DFT results

## CuAl (Pm-3m)
r²SCAN results
average Bader volume of Cu: 18.1 Å³
average Bader volume of Al: 7.8 Å³

## shandite Rh3Sn2S2 (R-3m)
r²SCAN results
average Bader volume of Rh: 16.5 Å³
average Bader volume of Sn: 18.6 Å³
average Bader volume of S: 18.9 Å³

## orthorhombic La4C2Br5 (Immm, #71)
r2SCAN+rVV10 results
average Bader volume of La: 23.1 Å³
average Bader volume of C: 15.6 Å³
average Bader volume of Br: 35.1 Å³

## LaRh (Pnma)
r²SCAN results
average Bader volume of La: 22.2 Å³
average Bader volume of Rh: 25.0 Å³

## tetragonal Cu2GeSe4 (I-42m, #121)
r²SCAN results
average Bader volume of Cu: 14.3 Å³
average Bader volume of Ge: 16.0 Å³
average Bader volume of Se: 28.3 Å³

## tetragonal Ti2Rh2Au (P4/mbm, #127)
r²SCAN results
average Bader volume of Ti: 9.6 Å³
average Bader volume of Rh: 18.8 Å³
average Bader volume of Au: 21.1 Å³

## triclinic MgAl2B28 (P1, #1)
r²SCAN results
average Bader volume of Mg: 5.6 Å³
average Bader volume of Al: 4.1 Å³
average Bader volume of B: 8.2 Å³

## monoclinic KV6O11 (P2_1, #4)
r2SCAN+U results
average Bader volume of K: 15.9 Å³
average Bader volume of V: 7.5 Å³
average Bader volume of O: 11.8 Å³

## orthorhombic Sr3Pd2Au (Cmmm, #65)
r²SCAN results
average Bader volume of Sr: 19.2 Å³
average Bader volume of Pd: 32.6 Å³
average Bader volume of Au: 34.2 Å³

## rhombohedral CaBi2GaO6 (R3, #146)
r²SCAN results
average Bader volume of Ca: 11.4 Å³
average Bader volume of Bi: 17.8 Å³
average Bader volume of Ga: 7.5 Å³
average Bader volume of O: 13.8 Å³

## hexagonal Lu6MoSb2 (P-62m, #189)
r2SCAN+rVV10 results
average Bader volume of Lu: 18.5 Å³
average Bader volume of Mo: 40.0 Å³
average Bader volume of Sb: 39.0 Å³

## triclinic C15H10Cl2O2 (P-1, #2)
r2SCAN+rVV10 results
average Bader volume of C: 10.1 Å³
average Bader volume of H: 5.9 Å³
average Bader volume of O: 15.8 Å³
average Bader volume of Cl: 30.5 Å³

## K4AgU3S8 (R-3m)
r2SCAN+rVV10 results
average Bader volume of K: 20.8 Å³
average Bader volume of Ag: 20.4 Å³
average Bader volume of U: 20.3 Å³
average Bader volume of S: 31.2 Å³

## trigonal NiSeS (P3m1, #156)
r2SCAN+rVV10 results
average Bader volume of Ni: 9.8 Å³
average Bader volume of Se: 20.8 Å³
average Bader volume of S: 19.4 Å³

## monoclinic KVOF3 (C2/m, #12)
r2SCAN+U results
average Bader volume of K: 19.0 Å³
average Bader volume of V: 7.3 Å³
average Bader volume of O: 18.7 Å³
average Bader volume of F: 14.0 Å³

## monoclinic Rb2YBiSe4 (P2/m, #10)
r2SCAN+rVV10 results
average Bader volume of Rb: 28.3 Å³
average Bader volume of Y: 15.6 Å³
average Bader volume of Bi: 23.8 Å³
average Bader volume of Se: 37.8 Å³

## LaVON (P4/nmm)
r²SCAN results
average Bader volume of La: 21.7 Å³
average Bader volume of V: 15.5 Å³
average Bader volume of O: 14.1 Å³
average Bader volume of N: 14.8 Å³

## orthorhombic MnAsS (Pmn2_1, #31)
r²SCAN results
average Bader volume of Mn: 11.4 Å³
average Bader volume of As: 22.5 Å³
average Bader volume of S: 22.4 Å³

## trigonal NaAgGeF6 (P-31c, #163)
r²SCAN results
average Bader volume of Na: 8.3 Å³
average Bader volume of Ag: 20.9 Å³
average Bader volume of Ge: 5.5 Å³
average Bader volume of F: 15.1 Å³

## monoclinic ScMo5 (C2/m, #12)
r²SCAN results
average Bader volume of Sc: 10.2 Å³
average Bader volume of Mo: 17.5 Å³

## C9H20Cl2O4Ti (P-1)
r2SCAN+rVV10 results
average Bader volume of Ti: 7.5 Å³
average Bader volume of H: 6.4 Å³
average Bader volume of C: 8.0 Å³
average Bader volume of O: 12.9 Å³
average Bader volume of Cl: 31.9 Å³

## tetragonal NiAu3 (I4/mmm, #139)
r²SCAN results
average Bader volume of Ni: 11.4 Å³
average Bader volume of Au: 17.3 Å³

## C17H16N2O5 (Cc)
r2SCAN+rVV10 results
average Bader volume of C: 9.9 Å³
average Bader volume of H: 6.2 Å³
average Bader volume of O: 15.8 Å³
average Bader volume of N: 9.2 Å³

## orthorhombic AmZn3P3 (Cmcm, #63)
r²SCAN results
average Bader volume of Am: 20.0 Å³
average Bader volume of Zn: 14.4 Å³
average Bader volume of P: 24.4 Å³